According to HSE, Pt4Ni5 [#139] (remark: doubtful: the cells may be in different spin or electronic states, so their differences needn't come from the stated change) has an electronic density of states near the Fermi level (within about 0.2 eV) of 0.421 states/eV per atom, a degree of spin polarisation around EF of -50.23 % and a largest single-site spin moment (m_max) of 1.194 Bohr magnetons.
At the rev-vdW-DF2 level, a 2D sheet of CdCl2 [#166] (layer number N = 1) shows an energy of cleavage of 0.19 J m⁻².
At the HSE level, the (001) surface plane of GeSi2 [#53] (H-capped slab of thickness 11.0 Å) shows an E_vac − E_CBM of 3.43 eV.
At the GGA-PBEsol level, the (110) surface plane of CoPt2 [#141] (t_film = 8.0 Å) shows a net spin moment of 0.89 μB/atom.
At the r²SCAN level, a neutral iridium vacancy defect (v_Ir) (next to 4 Ir and 6 Zn) in SrIr5Zn7 [#5] (simulation box of 26 atoms) shows an electronic density of states near the Fermi level (within about 0.4 eV) of 0.505 states/eV per atom.
At the HSE level, Bi6Sb4SeS [#12] (remark: doubtful: the cell and its end members may not have kept one structure) shows a Bi3Sb2Se–Bi3Sb2S mixing energy (Immm endmembers as reference) of 0.660 meV/atom.
At the r2SCAN+SOC level, a substitutional platinum impurity at the iridium site (Pt_Ir) in SrIr2Ge2 [#139] (1 out of 10) (remark: doubtful: it includes the strain energy of another functional's geometry) shows a substitution energy of -0.12 eV.
According to MACE-MPA-0 (machine-learned potential), the (100) surface plane of Ca2ZnO3 [#71] (t_film = 9.7 Å) has a surface energy of 1.33 J m⁻².
At the r2SCAN+D3(BJ)-ATM+SOC level, the (111) surface of Mg6In2N [Fm-3m] (15.3 Å film) shows a surface energy of 0.77 J m⁻².
According to GGA-PBEsol, a substitutional bromine impurity at the oxygen site (Br_O) (2-fold site) in palmierite-type Sr3V2O8 (1 out of 16) has a total spin magnetic moment of the cell of 1 Bohr magnetons and a largest single-site spin moment (m_max) of 0.654 Bohr magnetons.
At the HSE level, the (110) surface of MnN [I4/m] (10.5 Å film) shows an electronic density of states near the Fermi level (within about 0.2 eV) of 0.296 states/eV per atom.
At the TASK level, the (10-10) surface plane of Pb4Cd2Se5Te [#164] (t_film = 3.7 Å) shows a calculated bandgap energy of 1.66 eV.
At the GGA-PBEsol level, the (11-20) surface of Co4ZnGa3 [R-3m] (10.0 Å film) shows an electronic density of states near the Fermi level (within about 0.2 eV) of 0.828 states/eV per atom.
At the r²SCAN level, SmMoO4 [#141] shows an electronic density of states near the Fermi level (within about 0.4 eV) of 0.729 states/eV per atom, a degree of spin polarisation around EF of 90.98 % and a largest single-site spin moment (m_max) of 5.234 Bohr magnetons.
According to HSE06+D3, TiBrCl [#8] has a TiCl2–TiBr2 mixing energy (R3m endmembers as reference) of 6.824 meV/atom.
According to HLE17, the (11-20) surface plane of Na2Ta2SeS3 [#156] (t_film = 8.5 Å) has a WF of 4.51 eV.
At the r²SCAN level, a neutral Ca-on-Co antisite in Ca2CoNi3P4 [P-4m2] (40-atom cell) shows a mean radial displacement of the defect's first coordination shell (positive outward) of 0.271 Å and a maximum displacement of a host atom from its unrelaxed position of 0.271 Å.
According to GGA-PBEsol, TaGe [#198] has a ΔEf of -0.37 eV per atom.
According to r²SCAN, a substitutional mercury impurity at the cadmium site (Hg_Cd) in Mg3CdO4 [#31] (1 out of 4) has a cell parameter a of 6.705 Å, a b lattice parameter of 5.799 Å, a cell parameter along the c axis of 5.296 Å, a mean dopant-site bond length (CN = 4) of 2.265 Å and a relative variation of the volume per atom of 0.519 %.
According to MACE-MPA-0+D3(BJ) (machine-learned potential), a neutral As-on-Ga antisite (next to 4 Sb) in In5Ga2AsSb6 [P1] (28-atom cell, from the pure elements) has an energy of formation of 1.13 eV.
According to GGA-PBEsol, Zn substituting for Cu (next to 8 Cu) in β1-Cu3Al [Fm-3m] (16.7% Zn) has an electronic density of states near the Fermi level (within about 0.4 eV) of 0.222 states/eV per atom.
According to PET-MAD-S 1.6 (machine-learned potential), the (11-20) surface plane of PtAu3 [#187] (t_film = 5.6 Å) has a surface energy of 1.26 J m⁻².
According to r²SCAN, Al4GaNP4 [Imm2] has an avg. NN distance (Al) of 2.111 Å.
At the PET-MAD-S 1.6+D3(BJ) (machine-learned potential) level, BaPtTe [#63] shows a VRH shear modulus G of 29.52 GPa, a polycrystalline Young's modulus (Hill) of 76.67 GPa, a Poisson's ratio (Hill) of 0.299, an isotropic aggregate VP of 3.403 km s⁻¹, a vt (polycrystal) of 1.824 km s⁻¹ and a Debye temperature derived from elastic moduli of 198.1 K.